| compound | symmetry | method | remark | bulk-to-shear modulus ratio | speed of longitudinal sound waves [km s⁻¹] | shear wave velocity [km s⁻¹] | mean sound speed [km s⁻¹] | characteristic Debye temperature Θ [K] | minimal lattice thermal conductivity (k_min) [W/m-K] |
|---|---|---|---|---|---|---|---|---|---|
| Sr3Pd2Pt7 | R-3m | r2SCAN meta-GGA | metallic, and in good metals electrons carry most of the heat | 2.38 | 4.10 | 2.13 | 2.38 | 265 | 0.65 |
| FeNbSi | No. 62 | r2SCAN meta-GGA | metallic, and in good metals electrons carry most of the heat | 1.72 | 6.78 | 3.88 | 4.31 | 534 | 1.4 |
| AlPt2Sc2 | No. 71 | r2SCAN meta-GGA | metallic, and in good metals electrons carry most of the heat | 2.92 | 4.70 | 2.28 | 2.56 | 290 | 0.74 |
| β-lithium beryllium silicate | - | r2SCAN meta-GGA | - | 1.46 | 9.02 | 5.40 | 5.97 | 862 | 2.6 |